{"compound": "tetragonal intermetallic BaIrGa", "space_group": "P4/nmm, tetragonal", "method": "r²SCAN+rVV10", "ΔHf [eV/atom]": -0.53}
{"compound": "triclinic AlTiS3 (aluminum titanium sulfide)", "space_group": "P-1, triclinic", "method": "r²SCAN+rVV10", "remark": "the magnetic order is undecided", "maximum local magnetic moment [μ_B]": 0.73, "magnetic polarization J [T]": 0.00, "absolute value of the spin polarization at EF [%]": 0.00, "energy advantage of parallel spin alignment over the best alternative arrangement [meV per magnetic atom]": -1}